Simulation summary

- Pt2AuGa3 in #5: RPBE (remark: doubtful: it includes the strain energy of another functional's geometry) energy of mixing ΔE_mix (reference states: AuGa and PtGa, both in space group Amm2) 21.50 meV atom⁻¹